compound & system & method & Hirshfeld charge q(Y) [e] & least positive chlorine partial atomic charge (Hirshfeld) [e] & Hirshfeld charge of the most positive chlorine atom [e] & Hirshfeld partial charge on the C4H8O ligand [e] & Hirshfeld ρ$_s$(Y) & minimum Cl atomic spin population (Hirshfeld) \\
\hline
gaseous YCl3(thf)⁻ & doublet, anion of: trichloro(tetrahydrofuran)yttrium & ωB97X-D3(BJ) & 0.16 & -0.41 & -0.38 & 0.02 & 0.84 & 0.01 \\